Calculated properties

SnO2 with an amorphous structure, reaction Sn-O + NH3 → Sn-NH2 + H-O of one molecule with one Sn-O bond, at one representative 2.12 Å Sn–O bond, attacked Sn coordinated by 6 O, leaving O by 4 Sn at 95°, 100° and 117° to that bond
functional: transition-state theory on r²SCAN+rVV10
remark: not checked against measurements; a learned potential made the glass; other bonds change too; may be several orders of magnitude too high; the search is unsure in glasses with a metal; no tunnelling or back reaction
log₁₀ of the pseudo-first-order rate constant per bond in s⁻¹, in equilibrium with gas at 1 bar and 25 °C: -40.7

amorphous GeS2, reaction S-S + NH3 → S-NH2 + H-S of one molecule with one S-S bond, at one 2.06 Å bond picked as typical, with the attacked S bonded to 1 S and 1 Ge, and the leaving S to 1 S and 1 Ge at an angle of 94° to the bond
functional: transition-state theory on r²SCAN+rVV10
remark: not checked against measurements; a learned potential made the glass; other bonds change too; may be several orders of magnitude too high; the highest of 2 saddles; includes a lasting rearrangement of the glass; no tunnelling or back reaction
log₁₀ of the pseudo-first-order rate constant per bond in s⁻¹, in equilibrium with gas at 1 bar and 25 °C: -27.0

CaMgSi2O6 with an amorphous structure, reaction Si-O + NH3 → Si-NH2 + H-O of one molecule with one Si-O bond, one scissile bond of 1.65 Å chosen for a low-energy product, 4 O around the attacked Si, 1 Si and 2 Mg around the leaving O at 113° and 125° to the scissile bond
functional: transition-state theory on r²SCAN+rVV10
remark: not checked against measurements; a learned potential made the glass; other bonds change too; may be several orders of magnitude too high; the search is unsure in glasses with a metal; no tunnelling or back reaction
log₁₀ of the pseudo-first-order rate constant per bond in s⁻¹, in equilibrium with gas at 1 bar and 25 °C: -32.1

InGaZnO4 with an amorphous structure, reaction Ga-O + NH3 → Ga-NH2 + H-O of one molecule with one Ga-O bond, one scissile bond of 1.85 Å chosen for a low-energy product, 5 O around the attacked Ga, 1 Ga and 2 In around the leaving O at 97° and 150° to the scissile bond
functional: transition-state theory on r²SCAN+rVV10
remark: not checked against measurements; a learned potential made the glass; other bonds change too; the search is unsure in glasses with a metal; the attacked bond doesn't fully break; includes a lasting rearrangement of the glass; no tunnelling or back reaction
log₁₀ of the pseudo-first-order rate constant per bond in s⁻¹, in equilibrium with gas at 1 bar and 400 °C: -4.5
log₁₀ of the pseudo-first-order rate constant per bond in s⁻¹, in equilibrium with gas at 1 bar and 900 °C: -0.4

hydrogenated amorphous silicon (a-Si:H) containing 10% hydrogen (H12Si108 supercell), reaction Si-H + H2S → Si-SH + H2 of one molecule with one Si-H bond, bond length 1.5 Å (site chosen for a low product energy), attacked Si bonded to 1 H and 3 Si, leaving H bonded to 1 Si
functional: transition-state theory on r²SCAN+rVV10
remark: not checked against measurements; a learned potential made the glass; other bonds change too; some cells of the glass have a lower form; no tunnelling or back reaction
log₁₀ of the pseudo-first-order rate constant per bond in s⁻¹, in equilibrium with gas at 1 bar and 400 °C: -5.8
log₁₀ of the pseudo-first-order rate constant per bond in s⁻¹, in equilibrium with gas at 1 bar and 900 °C: -0.8

Al2SiO5 with an amorphous structure, reaction Al-O + NH3 → Al-NH2 + H-O of one molecule with one Al-O bond, one bond selected for low ETS, r = 1.7 Å, CN(attacked Al) = 4 O, CN(leaving O) = 2 Al, θ(Al–O–Al) = 126°
functional: transition-state theory on r²SCAN+rVV10
remark: not checked against measurements; a learned potential made the glass; other bonds change too; the search is unsure in glasses with a metal; the attacked bond doesn't fully break; no tunnelling or back reaction
log₁₀ of the pseudo-first-order rate constant per bond in s⁻¹, in equilibrium with gas at 1 bar and 400 °C: 5.8
log₁₀ of the pseudo-first-order rate constant per bond in s⁻¹, in equilibrium with gas at 1 bar and 900 °C: 5.4

Si2N2O with an amorphous structure, reaction Si-N + CH3OH → Si-OCH3 + H-N of one molecule with one Si-N bond, one 1.73 Å Si-N bond singled out for a low TS, attacked Si center bearing 1 O and 3 N, outgoing N attached to 3 Si with its other bonds 93° and 156° from the one that breaks
functional: transition-state theory on r²SCAN+rVV10
remark: not checked against measurements; a learned potential made the glass; other bonds change too; the attacked bond doesn't fully break; a higher saddle may lie on the way; no tunnelling or back reaction
log₁₀ of the pseudo-first-order rate constant per bond in s⁻¹, in equilibrium with gas at 1 bar and 400 °C: -4.0
log₁₀ of the pseudo-first-order rate constant per bond in s⁻¹, in equilibrium with gas at 1 bar and 900 °C: -0.9

a-SiO2 with OH:Si = 1:6 (Si36O75H6 cell), reaction Si-OH + HBr → Si-Br + H2O of one molecule with one Si-OH bond, one typical bond, r(Si–O) = 1.61 Å, CN(attacked Si) = 4 O, CN(leaving O) = 1 H + 1 Si, θ at O = 121° relative to the bond
functional: transition-state theory on r²SCAN+rVV10
remark: not checked against measurements; the glass is a bond-switching model; the highest of 2 saddles; includes a lasting rearrangement of the glass; a higher saddle may lie on the way; no tunnelling or back reaction
log₁₀ of the pseudo-first-order rate constant per bond in s⁻¹, in equilibrium with gas at 1 bar and 400 °C: -2.7
log₁₀ of the pseudo-first-order rate constant per bond in s⁻¹, in equilibrium with gas at 1 bar and 900 °C: 1.0